- Pd₂CaAs₂ in I4/mmm: vdW-DF mean density of states in a window of roughly ±0.2 eV centred on EF 0.419 states/eV per atom